Compound	Symmetry	System	Theory	Result
BaCoSO	P2$_{1}$/m	point defect Cl$_{S}$, 1/8 substitution	r2SCAN+rVV10	substitution energy 0.34 eV
Mn$_{2}$NiPtS$_{4}$O$_{16}$	C2/m	-	r2SCAN meta-GGA	largest spin moment on one atom 4.617 μB